First-principles data

Crystal	Space group	System	Functional	Result
HfCo2Al	Fm-3m	-	DFT-PBEsol	density of states within about 0.4 eV of the Fermi level 0.546 states/eV per atom; spin polarisation near the Fermi level 32.44 %; largest spin moment on one atom 0.561 μB
BaPd3Ga2	P6/mmm	-	optPBE-vdW	density of states within about 0.4 eV of the Fermi level 0.331 states/eV per atom
YAgS2	C2	(100) surface plane, 13.3 Å thin film	DFT-HSE06	ionization energy 6.67 eV
barium metaniobate	Pbam	-	DFT-PBEsol	shear modulus (Hill average) 59.96 GPa; Young's modulus (Hill average) 155.3 GPa; Poisson's ratio (Hill average) 0.295